DFT results

Compound  Space group  Functional  In–S nearest-neighbor distance [angstrom]  Sn–S nearest-neighbor distance [angstrom]
In3SnS6  P21/m  r2SCAN+rVV10  2.50  2.63